According to GGA-PBE, monoclinic YInGa4N6 in Cm (+3.6% biaxial strain in the (010) plane) has an energy relative to the unstrained cell of 26.43 meV/atom and a mean in-plane stress, positive in tension of 8.797 GPa.